DFT results

Ta4WNb [P4/mmm, tetragonal] by r2SCAN meta-GGA → density 15.72 g/cm³, mean distance to the nearest neighbour 2.816 Å, lattice constant a 3.268 Å, lattice constant c 9.896 Å, mean distance from the Nb site to its 8 nearest neighbours 2.836 Å
MoW2H3 [Cmcm, orthorhombic] by r2SCAN meta-GGA → density 14.76 g/cm³, mean distance to the nearest neighbour 2.058 Å, lattice constant a 8.756 Å, lattice constant b 5.057 Å, lattice constant c 4.744 Å, mean distance from W to its 6 nearest neighbours 2.062 Å
NbFe2In [Fm-3m, cubic], -1% biaxial strain in the (110) plane by HSE06 hybrid DFT → density 9.630 g/cm³, mean distance to the nearest neighbour 2.600 Å, shortest distance from Nb to its first shell of neighbours 2.598 Å, longest distance from Nb to its first shell of neighbours 2.632 Å, strain normal to the (110) plane 0.590 %
TlNO3 [R3m] by DFT (PBEsol) → density 5.227 g/cm³, mean distance to the nearest neighbour 1.593 Å, lattice constant a 5.512 Å, mean distance from the Tl site to its 9 nearest neighbours 2.944 Å [experiment: TlNO3 (Pnma): density = 5.55 g/cm³ (288 to 298 K)]
Rb2PbAs2 [Ibam, orthorhombic] by HSE06 hybrid DFT → density 4.527 g/cm³, mean distance to the nearest neighbour 3.059 Å, lattice constant a 7.590 Å, lattice constant b 14.15 Å, lattice constant c 7.211 Å, mean distance from Pb to its 4 nearest neighbours 2.724 Å
LaRh2Si2P [I4/mmm, tetragonal] by r2SCAN meta-GGA → density 6.232 g/cm³, mean distance to the nearest neighbour 2.401 Å, lattice constant a 4.135 Å, lattice constant c 13.46 Å, mean distance from the P site to its 2 nearest neighbours 2.268 Å
Hf2SnSe6 [R-3, rhombohedral] by r²SCAN+D3(BJ) → density 6.763 g/cm³, mean distance to the nearest neighbour 2.682 Å, lattice constant a 6.556 Å, lattice constant c 18.79 Å, mean distance from the Sn site to its 6 nearest neighbours 2.711 Å
Sn4SeTe7 [Cm] by r²SCAN+rVV10 → density 6.179 g/cm³, mean distance to the nearest neighbour 2.842 Å, lattice constant a 26.32 Å, lattice constant b 4.296 Å, lattice constant c 7.088 Å, β of the conventional cell 103.9 °